Computed values

iron cluster (n = 5) on a bare TiC(100) substrate, most stable structure located, not reacted with the substrate
functional: RPBE
remark: the same calculation in r2SCAN+rVV10 missed its lab check
energy released per atom when isolated adatoms aggregate into the cluster (positive if exothermic): 0.81 eV
dissociation energy for loss of one atom as an isolated adatom: 0.92 eV
E/atom above the bulk metal: 0.87 eV
mean adsorption energy per atom relative to free atoms (positive = exothermic): 3.40 eV
splitting energy into 3-atom + 2-atom adsorbed clusters: 2.03 eV

bare Ir(111), ordered monolayer of the thiol C11H22S (R-SH → RS* + ½ H2, R = undec-10-enyl), 3.93 molecules per nm², 1 per cell
functional: rev-vdW-DF2
number of gauche defects in the chains: 0 per cell
average number of bonds anchoring the adsorbate to the surface: 3 per molecule
average distance from the adsorbate's S to the surface Ir atoms it is bonded to: 2.55 Å

α-cristobalite SiO2(101) with 4.9 single silanols per nm², C atom (in C6H13O3V; bonded to H, O and 2 C) of the adsorbed product of the step O-VO(OiPr)2* + H → O-VO(OiPr)(OCMe2)* + H2 (earlier: VO(OiPr)3 binds at O-H and loses OiPr as iPrOH), coverage 0.61 per nm²
functional: HSE06 ΔSCF on r2SCAN+rVV10 geometries
remark: its lab check passed, but had no case like this; the product may have lower forms
binding energy Eb of the carbon 1s level with respect to the vacuum level of the surface without adsorbates (calibrated to one measured line): 291.55 eV

a shorted capacitor of wurtzite Al0.86B0.14N (0001) between Ti(0001) electrodes, 8 cation planes thick, ordered alloy with zigzag chains of the rarer cation, hcp Ti strained to fit the film, single domain, at the interface that the polarization points away from
functional: r2SCAN+rVV10
remark: not checked against measurements; an electrode reconstructed; an interface reacted
number of contacts from film N to electrode Ti, normalized by interface area: 41.3 per nm²
closest N(film)···Ti(electrode) contact: 2.03 Å
average length of interfacial contacts between N atoms of the film and Ti atoms of the electrode: 2.23 Å
number of contacts from film Al to electrode Ti, normalized by interface area: 32.3 per nm²
closest Al(film)···Ti(electrode) contact: 2.59 Å
average length of interfacial contacts between Al atoms of the film and Ti atoms of the electrode: 2.75 Å

Cl substituting for Al at the Σ3 (112)[1-10] symmetric tilt grain boundary in IrAl with the CsCl structure, 1 solute atom per 0.88 nm²
functional: r²SCAN
remark: not checked against measurements
solute segregation energy to the energetically preferred site from a substitutional site in bulk IrAl (negative if bound): -1.12 eV

HCOOH on the Si(100)-(2×1):F surface, one F on every dimer atom, coverage 0.85 per nm², reacted: 1 of its O on 1 Si, its C on 1 Si, inserted into a surface bond, and in the surface 1 Si-Si bond opened
functional: RPBE-D3//r2SCAN+rVV10
remark: not checked against measurements; other products may be lower
reactive chemisorption energy, gas-phase reference (negative = exothermic): -0.84 eV

a-InZnO (In:Zn = 1:2), Zn atom (bonded to 4 O; 3.16 Å from the defect) at an O vacancy holding one H (charge +1; as H on metal; the missing O was bonded to 4 Zn; nearest metals Zn at 1.9 Å, Zn at 1.9 Å, Zn at 2.4 Å, Zn at 3.1 Å and Zn at 3.2 Å)
functional: LAK on r2SCAN geometries
remark: such values missed their lab check; a learned potential made the glass
C_Q (e²qQ/h) of ⁶⁷Zn: -22.3 MHz

bare wurtzite ZnO(10-10) surface, surface O atom (bonded to Zn, and to W of the adsorbate; 2.0 Å above the adsorbate-free surface's top heavy atom) beside the adsorbed product of the step WF5* → WF4* + F* (earlier: WF6 dissociates at its bond to F), adsorbed at a surface density of 0.75 × 10¹⁴ per cm²
functional: HSE06 ΔSCF on r2SCAN+rVV10 geometries
remark: its lab check passed, but had no case like this; the product may have lower forms; less sure, as electrons probably drifted into a level that the hole pulls down
binding energy Eb of the oxygen 1s level with respect to the vacuum level of the surface without adsorbates (calibrated to one measured line): 537.06 eV
O 1s binding energy shift relative to the substrate peak: 1.68 eV